When VTiSi2 (Cmmm) is calculated with MS2, the volume per atom is 13.7 Å³ per atom.
We ran DFT (PBEsol) on zinc-blende gallium(III) nitride (F-43m) and found that its lattice parameter along the a axis is 4.496 Å, its crystallographic density D_x is 6.117 g/cm^3 and its average nearest-neighbor distance is 1.947 Å. Experimentally, it has a = 4.52 Å (cubic, 300 K) and a density of 6.095 g/cm³ (zincblende).
We ran DFT (PBE) on MoVTa2P4 (Pm) and found that its volume per atom is 15.2 Å³ per atom.
We ran r2SCAN meta-GGA on ZrSi3O8 (Fmm2) (+1.5% biaxial strain in the (100) plane) and found that its volume per atom is 20.8 Å³ per atom.